CsPbSiO3F (P-6m2, #187) by M05-2X => computed band gap 7.42 eV